Q: What does r2SCAN+U give for the (10-11) surface of CsCrF4 (space group P-62m)?
A: The surface energy γ is 0.47 J m⁻².

Task: estimate the DFT-r2SCAN result for UCo5 intermetallic (space group R-3m).
Answer: total magnetic moment per atom 0.82 Bohr magnetons per atom

Q: What does the Wannier-Mott model (on r2SCAN's masses and permittivity) give for InTeSe (space group P2_1/c) (remark: by the Wannier-Mott model)?
A: The calculated binding energy of the exciton associated with the optical gap is 0.02 eV.

Task: estimate the DFT-HSE06 result for CaZrSi2O7 (space group C2).
Answer: calculated energy band gap 6.60 eV

Q: What does DFT-r2SCAN give for LaPt6Ga4 (space group P-6m2)?
A: The calculated energy band gap is 0.00 eV.

Q: What does PBEsol+DMFT at 600 K, paramagnetic give for magnesium titanium nitride (MgTi3N4) (space group Cmmm)?
A: The DFT+DMFT mass enhancement factor is 1.18, the DMFT Sommerfeld coefficient per mole of formula units is 6.8 mJ/(mol K²), the instantaneous on-site magnetic moment m_inst (DMFT) is 1.401 Bohr magnetons, the long-time local moment from DMFT is 0.09 Bohr magnetons and the Eg (DMFT, paramagnetic) is 0.0 eV.

Q: What does DFT-r2SCAN give for magnesium beryllium selenide (MgBe2Se3) (space group Cmc2_1)?
A: The cell volume per atom is 19.9 Å^3/atom.

Q: What does a learned potential, quasi-harmonic to first order, on a structure that the potential relaxed and DFT didn't give for zinc-blende AlAs (space group F-43m)?
A: The linear thermal expansion coefficient αc at 300 K calculated with a machine learning interatomic potential is 4.0 ppm/K.
As measured, it has a linear thermal expansion coefficient of 5.2 10⁻⁶/K (sphalerite, 300 to 1100 K, mean, from lattice parameter data).

Task: estimate the derived from diffusion Monte Carlo on cohesion (with LDA's fixed nodes) and from the RPA on formation and cohesion (on r2SCAN's orbitals) result for LiSr4B3N6 (space group Im-3m).
Answer: cohesive energy missed by the RPA 0.19 eV atom⁻¹

Q: What does DFT-r2SCAN give for the (20-3) surface plane of samarium cobalt germanide (Sm3Co2Ge4) (space group C2/m)?
A: The surface energy γ is 1.10 J m⁻².

Task: estimate the DFT-r2SCAN result for Mg4PtCu intermetallic (space group I422).
Answer: ΔEf -0.43 eV atom⁻¹

Q: What does DFT-r2SCAN give for MnCo2Ga4 intermetallic (space group P4/mmm)?
A: The shear elastic modulus is 66 GPa and the Young's modulus (Y) is 165 GPa.

Q: What does r2SCAN+rVV10 give for TeS2 (space group R-3m)?
A: The bulk modulus B0 is 32 GPa.

Task: estimate the DFT-r2SCAN result for Ce2Rh4Pt2B (space group P4/mmm).
Answer: cell volume per atom 15.9 Å^3/atom

Task: estimate the HSEsol result for PbZrO4 (space group P2/c).
Answer: calculated minimum direct band gap 3.76 eV, calculated density 7.90 g cm⁻³ and energy relative to competing phases 41 meV/atom

Q: What does DFT-r2SCAN give for Sr2TeF2 (space group I4/mmm)?
A: The shear elastic modulus is 27 GPa and the Young's modulus (Y) is 68 GPa.

Task: estimate the r2SCAN+rVV10 result for Janus SnSeS.
Answer: ΔEf -0.47 eV atom⁻¹

Task: estimate the diffusion Monte Carlo on cohesion (with LDA's fixed nodes) result for RbAl(SO4)2 (space group P-3).
Answer: DMC atomization energy per atom 4.78 eV atom⁻¹

Q: What does DFT-r2SCAN give for ZnAlON (space group Pca2_1)?
A: The calculated minimum direct band gap is 2.74 eV.

Q: What does PBEsol+DMFT at 600 K with a fixed double counting, paramagnetic give for Pr4FeSn8 intermetallic (space group Pmm2) (remark: 4f levels left out; 4f moments left out)?
A: The Eg (DMFT, paramagnetic) is 0.0 eV, the DFT+DMFT mass enhancement factor is 2.39, the DMFT Sommerfeld coefficient per mole of formula units is 67.1 mJ/(mol K²), the instantaneous on-site magnetic moment m_inst (DMFT) is 2.275 Bohr magnetons and the long-time local moment from DMFT is 1.78 Bohr magnetons.

Task: estimate the DFT-r2SCAN result for scandium manganese antimonide (Sc6MnSb2) (space group P-62m).
Answer: maximum on-site magnetic moment 3.45 Bohr magnetons, magnetisation μ0M 0.07 T, absolute spin polarisation at the Fermi level 11 % and energetic preference for ferromagnetism over the lowest-lying alternative ordering 62 meV per magnetic atom

Task: estimate the DFT-r2SCAN result for the (10-14) surface of Li4Fe3GaO8 (space group R-3m).
Answer: surface energy γ 1.65 J m⁻²

Task: estimate the DFT-r2SCAN result for iron cobalt germanide (Fe6CoGe) (space group P4/mmm).
Answer: maximum on-site magnetic moment 2.80 Bohr magnetons, magnetisation μ0M 2.18 T, absolute spin polarisation at the Fermi level 43 % and energetic preference for ferromagnetism over the lowest-lying alternative ordering 144 meV per magnetic atom

Q: What does DFT-r2SCAN give for lithium niobium oxide (Li7Nb12O24) (space group P-1)?
A: The ΔEf is -2.60 eV atom⁻¹.